First-principles data

Task: estimate the r2SCAN+rVV10 result for La4Sb2AsTe (P2/m, monoclinic).
Answer: volume 33 Å³/atom

Q: What does DFT-r2SCAN give for gold gallium germanide (Au6GaGe) (P-1, triclinic)?
A: The interband ε2 (3 eV) is 7.7 and the interband ε2 (5 eV) is 5.5.

Q: What does DFT-r2SCAN give for the Pd-Au-Zn compound PdAu4Zn3 (I4/mmm, tetragonal)?
A: The states at the Fermi level is 0.25 per eV per atom.

Task: estimate the DFT-r2SCAN result for cobalt rhodium arsenide (CoRhAs) (F-43m, cubic).
Answer: interband ε2 (3 eV) 11 and interband ε2 (5 eV) 6.2